Fe4B3 (C2/c), (001) slab, d_slab = 11.1 Å | PBEsol | surface energy γ 3.80 J/m2
K2CdSbH (P21/m), (010) slab, d_slab = 9.6 Å | mBEEF (remark: doubtful: it includes the strain energy of another functional's geometry) | surface energy γ 0.31 J/m2
Ga2AlP3 (Cc), (010) slab, d_slab = 5.8 Å | HSE06 | surface energy γ 1.00 J/m2
1T-PdSe2, (11-20) slab, d_slab = 3.8 Å | HISS (remark: doubtful: it includes the strain energy of another functional's geometry) | surface energy γ 0.19 J/m2
CaY5Se6 (C2/m), (010) slab, d_slab = 18.1 Å | BEEF-vdW (remark: doubtful: it includes the strain energy of another functional's geometry) | surface energy γ 0.92 J/m2
FePt3Ni3 (R3m), (11-20) slab, d_slab = 4.0 Å | PET-OMat-S (machine-learned potential) | surface energy γ 2.09 J/m2
TiSnS2Se2 (Imm2), (110) surface, 15.3 Å film | optB88-vdW (remark: doubtful: it includes the strain energy of another functional's geometry) | surface energy γ 0.34 J/m2
Zr6C5O (C2/m), (010) slab, d_slab = 14.8 Å | TM (remark: doubtful: it includes the strain energy of another functional's geometry) | surface energy γ 4.05 J/m2
CoPt2 (I4/mmm), (110) surface, 5.7 Å film | GAM (remark: doubtful: it includes the strain energy of another functional's geometry) | surface energy γ 1.97 J/m2
LaPtGe3 (I4mm), (100) slab, d_slab = 4.5 Å | HSE06 (remark: doubtful: it includes the strain energy of another functional's geometry) | surface energy γ 0.88 J/m2
Cu2SnP2 (P-3m1), (11-20) slab, d_slab = 5.7 Å | r²SCAN | surface energy γ 0.83 J/m2
SrCuBi (P-6m2), (11-20) slab, d_slab = 13.6 Å | r²SCAN | surface energy γ 0.74 J/m2